tetragonal Au1 Ba1 Sc1 (100) in P4/nmm, no. 129 (film thickness 7.2 Å) was studied in r²SCAN, where its E_vac − EF equals 2.55 eV.

Within PBEsol, C1b NiMnSb (110) (film thickness 4.1 Å) is found to have a magnetic moment of 1.34 μB/atom.

Se_S in rock-salt yttrium monosulfide (x_Se = 12.5%) was studied in HLE17, where its N(E) within ~0.4 eV of EF equals 0.457 states/eV per atom.

Within HSE06, tetragonal Cu1 P2 Pd7 (100) in I4/mmm, no. 139 (film thickness 5.8 Å) (remark: doubtful: it includes the strain energy of another functional's geometry) is found to have a surface formation energy of 1.14 J/m2.

monoclinic Hf3 N6 Sc2 Y1 in C2/m, no. 12 was studied in HSE06 (remark: doubtful: it includes the strain energy of another functional's geometry), where its ΔEf equals -1.93 eV/atom.

Within r²SCAN, neutral Vac_C (next to 1 Mo and 3 Si) in rhombohedral C5 Mo1 Si2 Ti2 in R3m, no. 160 (40 atoms per supercell, pure elements as reference) is found to have an E_form of 1.50 eV.

Within PBEsol, a neutral Co interstitial in Ba3Co4Ge4 in I-43m (33-atom cell) is found to have a N(E) within ~0.4 eV of EF of 0.793 states/eV per atom.

Pt_Te in beta-tellurium trioxide (1/8 substitution) was studied in PBEsol, where its total magnetic moment per cell equals 1.996 μB and its maximum local spin moment equals 0.481 μB.

Within SOGGA, tetragonal Au1 Na3 O2 (100) in P42/mnm, no. 136 (film thickness 14.5 Å) (remark: doubtful: it includes the strain energy of another functional's geometry) is found to have a surface formation energy of 0.53 J/m2.

Within r²SCAN, a neutral Po-on-Cu antisite in Ra2CuPoO6 in Fm-3m (40-atom cell) (remark: doubtful: the result may have an error that comes from the set-up or the analysis) is found to have a mean radial shift ⟨Δr⟩ of the defect's first neighbours (negative if inward) of 0.020 Å.

Within PBEsol, tetragonal Pt1 Ru3 Si4 Y2 in P-4m2, no. 115 is found to have a N(E) within ~0.4 eV of EF of 0.446 states/eV per atom.

tetragonal Ag1 Ru1 Sc1 Y1 in P4mm, no. 99 was studied in PET-OMat-S (machine-learned potential), where its V/N equals 20.3 Å^3/atom.

As_P (site 2 of 3) in rhombohedral Al4 In1 N2 P3 in R3m, no. 160 (x_As = 4.76%) was studied in HSE06, where its calculated maximum gap around the Fermi energy equals 0.488 eV and its calculated HOMO-LUMO gap equals 0.488 eV.

orthorhombic Cl3 F1 Rb2 V1 (100) in Immm, no. 71 (film thickness 8.4 Å) was studied in HISS (remark: not the ground state; doubtful: the run may have ended in a false, metastable or unconverged electronic or spin state), where its maximum local spin moment equals 2.382 μB.

Within HSE06, rhombohedral Bi1 Co1 La3 in R-3m, no. 166 is found to have a N(E) within ~0.4 eV of EF of 0.725 states/eV per atom.

monoclinic As1 Ga1 In3 N3 in Pm, no. 6 was studied in r²SCAN+rVV10, where its V/N equals 16.9 Å^3/atom.